{"compound": "bilayer of GaSe-type GaInS2 (S-Ga-In-S from the bottom) on GaSe in AbbA BaaB stacking", "system": "sites lettered from the bottom, anions in capitals, strained to a common lattice", "method": "rev-vdW-DF2", "remark": "not checked against measurements", "dipole potential step (upper vacuum relative to lower vacuum) [mV]": -351.5, "frequency of the shearing vibration between rigid layers [cm⁻¹]": 13.3, "ω_LBM (rigid layers) [cm⁻¹]": 26.8}
{"compound": "bilayer of GaSe-type Ga2SSe (Se-Ga-Ga-S from the bottom) on ZrS2 in AbC AbbA stacking", "system": "sites lettered from the bottom, anions in capitals, strained to a common lattice", "method": "optB86b-vdW", "remark": "not checked against measurements", "dipole potential step (upper vacuum relative to lower vacuum) [mV]": -146.2, "frequency of the shearing vibration between rigid layers [cm⁻¹]": 18.1, "ω_LBM (rigid layers) [cm⁻¹]": 34.1}